Calculated properties

optB88-vdW//r2SCAN+rVV10 gives tricarbonyl(1,3-cyclohexadiene)ruthenium adsorbed on a full inhibitor layer of aniline (bound by aniline → C6H6N* + ½ H2; 4.5 per nm²) on bare TiN(100) surface (surface cell area 1.78 nm²) (remark: not checked against measurements) a molecular adsorption energy (negative if bound) of -0.62 eV.

transition-state theory on optB88-vdW//r2SCAN+rVV10 gives the reaction N-H* + MoCl5 → N-MoCl4* + HCl on aminated monoclinic HfO₂(001) surface with 3.8 NH₂ and 3.8 OH groups per nm² (all in bridging sites) (1.06 nm² surface unit cell, gas-phase pressure of 10 Pa) (remark: r2SCAN+rVV10 missed its lab check on sticking probabilities; other bonds change too; the adsorbed molecule has a nearly broken bond; the slab has a lower form; with estimated vibrations) a log10 of the rate constant of the reaction from the adsorbed state in s⁻¹ (250 °C) of 4.4.

transition-state theory on rev-vdW-DF2//r2SCAN+rVV10 gives the reaction Y(MeCp)3 → C18H20Y* + H* (by C-H scission; Y(MeCp)3 = tris(methylcyclopentadienyl)yttrium) at a full inhibitor layer of aniline (bound by aniline → C6H6N* + ½ H2; 2.7 per nm²) on bare W(110) slab (1.48 nm² surface unit cell, gas-phase pressure of 10 Pa) (remark: not checked against measurements; assumes that the H is carried off; the inhibitors move aside, over an unknown barrier; with estimated vibrations) a log10 of the net rate per site in s⁻¹, ignoring competing reactions (150 °C) of -4.3, a log10 of the net rate per site in s⁻¹, ignoring competing reactions (250 °C) of -4.0 and a log10 of the net rate per site in s⁻¹, ignoring competing reactions (350 °C) of -3.8.

transition-state theory on r2SCAN+rVV10 gives the reaction RuCp2 → Ru(C5H5)* + C5H5* (opening one of the surface's Si-O bonds; RuCp2 = bis(cyclopentadienyl)ruthenium) on amorphous SiO₂ with Si-bound CH₃ groups at an areal density of 4.1 nm⁻² (1.45 nm² surface unit cell, gas-phase pressure of 10 Pa) (remark: this method missed its lab check on sticking probabilities; may include the release of crowding strain; one patch of a glass that a learned potential made; the product can fall back, so it assumes a further step that takes 1 s; the saddle may be that of another motion; the slab may have a lower form) a log10 of the net rate per site in s⁻¹, ignoring competing reactions (150 °C) of -58.9, a log10 of the net rate per site in s⁻¹, ignoring competing reactions (250 °C) of -50.0, a log10 of the net rate per site in s⁻¹, ignoring competing reactions (350 °C) of -44.0 and a log10 of the net rate per site in s⁻¹, ignoring competing reactions (450 °C) of -39.7.